Computed values

Formula & System & Functional & Remark & Result \\
\hline
amorphous SiO2 with 4.1 OH per nm² & reaction [C4H7O2]* + Ru(EtCp)2 → EtCp* + [C4H7O2]Ru(EtCp) (Ru(EtCp)2 = bis(ethylcyclopentadienyl)ruthenium) at a full inhibitor layer of butanoic acid (bound by nPrCOOH + OH* → C4H7O2* + H2O; 3.4 per nm²), 1.45 nm² cell & r2SCAN+rVV10 & not checked against measurements; a higher saddle may lie on the way; from a constrained structure, not a true saddle; one patch of a glass that a learned potential made; the slab has a lower form & ΔE$_{TS}$ (vs. separated reactants) 3.20 eV; E$_{TS}$ − E$_{IS}$, with the adsorbed state as initial state (IS) 4.05 eV \\
amorphous Si3N4 with 4.3 NH2 and 4.3 NH per nm² & reaction N-H* + Ru(tmm)(CO)3 → N-Ru(CO)3(tmm·H)* (Ru(tmm)(CO)3 = tricarbonyl(trimethylenemethane)ruthenium) at a full inhibitor layer of benzenethiol (bound by PhSH + NH2* → C6H5S* + NH3; 3.4 per nm²), less one molecule per cell,, 1.16 nm² cell & HSE06-D3(BJ)//r2SCAN+rVV10 & not checked against measurements; its edge-sharing tetrahedra may be unusually reactive; one patch of a glass that a learned potential made; the slab has a lower form & ΔE$_{TS}$ (vs. separated reactants) 1.00 eV; E$_{TS}$ − E$_{IS}$, with the adsorbed state as initial state (IS) 1.58 eV; E$_{TS}$(inhibited) − E$_{TS}$(uninhibited), each at its best site 0.65 eV; adsorbed-product state energy with respect to the isolated reactants 0.22 eV \\
bare Cu(111) & reaction [C4H10N]* + HfCl4 → Cl* + [C4H10N]HfCl3 at a full inhibitor layer of butylamine (bound by BuNH2 → C4H10N* + ½ H2; 6.1 per nm²), less one molecule per cell,, 1.48 nm² cell & rev-vdW-DF2//r2SCAN+rVV10 & not checked against measurements; the top may be a constrained point on the way into the layer & ΔE$_{TS}$ (vs. separated reactants) 0.58 eV \\
amorphous Al2O3 with 7.2 OH per nm² & reaction O-H* + MoCl5 → O-MoCl4* + HCl at a full inhibitor layer of pivalic acid (bound by tBuCOOH + OH* → C5H9O2* + H2O; 3.6 per nm²), less one molecule per cell,, 1.11 nm² cell & HSE06-D3(BJ)//r2SCAN+rVV10 & not checked against measurements; from a constrained structure, not a true saddle; one patch of a glass that a learned potential made; the slab has a lower form; the true top may be higher & ΔE$_{TS}$ (vs. separated reactants) 0.18 eV; E$_{TS}$ − E$_{IS}$, with the adsorbed state as initial state (IS) 1.13 eV; E$_{TS}$(inhibited) − E$_{TS}$(uninhibited), each at its best site 1.63 eV \\
clean (0001) facet of Ru & reaction [C5H14NSi]* + Ta(NMe2)5 → NMe2* + [C5H14NSi]Ta(NMe2)4* (Ta(NMe2)5 = pentakis(dimethylamido)tantalum) at a full inhibitor layer of (dimethylamino)trimethylsilane (bound by SiMe3(NMe2) → SiC5H14N* + ½ H2; 1.9 per nm²), 1.57 nm² cell & r2SCAN+rVV10 & not checked against measurements; from a constrained structure, not a true saddle & ΔE$_{TS}$ (vs. separated reactants) 2.52 eV; E$_{TS}$ − E$_{IS}$, with the adsorbed state as initial state (IS) 3.16 eV \\
a-HfO$_2$ slab with 6.7 surface OH per nm² & reaction O-[C4H12NSi]* + HfCp2Cl2 → O-Hf(C5H5)2Cl* + [C4H12NSi]Cl (HfCp2Cl2 = dichlorobis(cyclopentadienyl)hafnium) at a full inhibitor layer of bis(dimethylamino)dimethylsilane (bound by SiMe2(NMe2)2 + H* → SiC4H12N* + C2H7N; 1.7 per nm²), 1.19 nm² cell & HSE06-D3(BJ)//r2SCAN+rVV10 & not checked against measurements; from a constrained structure, not a true saddle; one patch of a glass that a learned potential made & ΔE$_{TS}$ (vs. separated reactants) 3.12 eV; E$_{TS}$ − E$_{IS}$, with the adsorbed state as initial state (IS) 3.96 eV \\
clean (110) facet of W & reaction TaCl5 → TaCl4* + Cl* at a full inhibitor layer of aniline (bound by aniline → C6H6N* + ½ H2; 2.0 per nm²), less one molecule per cell,, 1.48 nm² cell & rev-vdW-DF2//r2SCAN+rVV10 & not checked against measurements; the inhibitors move aside, over an unknown barrier & ΔE$_{TS}$ (vs. separated reactants) -4.37 eV; E$_{TS}$ − E$_{IS}$, with the adsorbed state as initial state (IS) 0.04 eV; adsorbed-product state energy with respect to the isolated reactants -4.38 eV \\